Compound  Symmetry  System  Method  Result
CdHgTe₂  P3m1  (0001) biaxial strain, ε = +1.5%  hybrid DFT (HSE06)  computed lowest direct bandgap 0.290 eV
PbZnSe2  Cm  -  DFT (LDA)  effective mass of electrons 0.14 m_0
Sc₂SiGeO₇  Cm  -  MACE-MPA-0+D3(BJ) (machine-learned potential)  bulk modulus B0 148 GPa
Mn₂PtNi₅  Pmmm  -1% uniaxial strain parallel to [100]  DFT-PBE  electronic density of states near the Fermi level (within about 0.2 eV) 1.025 states/eV per atom; near-EF spin polarization 11.23 %; largest on-site spin moment 3.214 μB